Simulation summary

## MoW3 in Fm-3m, on the lattice of Nb3Mo
PBE results
near-Fermi-level density of states (DOS, window half-width ≈ 0.2 eV): 0.552 states/eV per atom

## Hf3TaS3Se5, sheet, +2% biaxial strain in its plane
r²SCAN results
near-Fermi-level density of states (DOS, window half-width ≈ 0.2 eV): 0.304 states/eV per atom

## Sr2FePtO6 in P4/mmm
LDA (VWN) results
near-Fermi-level density of states (DOS, window half-width ≈ 0.2 eV): 0.518 states/eV per atom
spin polarization near the Fermi level: -21.23 %
largest atomic spin magnetic moment: 2.943 μB

## monoclinic PbCu<sub>3</sub>O<sub>4</sub> in #8
LDA+U results
near-Fermi-level density of states (DOS, window half-width ≈ 0.2 eV): 0.295 states/eV per atom

## monoclinic FeNi in #12, -1.6% [001] uniaxial strain
PBE results
near-Fermi-level density of states (DOS, window half-width ≈ 0.2 eV): 0.862 states/eV per atom
Fermi velocity averaged over the Fermi surface: 3.013 10⁵ m/s
spin polarization near the Fermi level: -62.77 %
largest atomic spin magnetic moment: 2.623 μB
E<sub>strain</sub>: 2.275 meV/atom
tension-positive uniaxial stress: -3.911 GPa
lab value: unstrained Fe0.5Ni0.5 (alloy, Fm-3m): ordered moment 2.54 μB (single crystal, for Fe, 300 K, disordered, neutron scattering)

## tetragonal Pd<sub>2</sub>SrAs<sub>2</sub> in #139
PBE results
near-Fermi-level density of states (DOS, window half-width ≈ 0.2 eV): 0.404 states/eV per atom
polarization-averaged intraband plasma energy: 4.824 eV
Drude plasma frequency for light polarized in the basal plane: 4.213 eV
ħω_p,c: 5.857 eV
direction-averaged ρλ: 14.36 10⁻¹⁶ Ω m²
(ρλ)_ab: 18.27 10⁻¹⁶ Ω m²

## tetragonal Ni<sub>2</sub>LuB<sub>2</sub>C in #139, +2.4% equibiaxial strain in (110)
optB88-vdW results
near-Fermi-level density of states (DOS, window half-width ≈ 0.2 eV): 0.503 states/eV per atom
E<sub>strain</sub>: 14.77 meV/atom
average in-plane normal stress (+ tensile, − compressive): 9.387 GPa

## orthorhombic ZnHg<sub>2</sub>Se<sub>2</sub>Te in #71
WC results
near-Fermi-level density of states (DOS, window half-width ≈ 0.2 eV): 0.461 states/eV per atom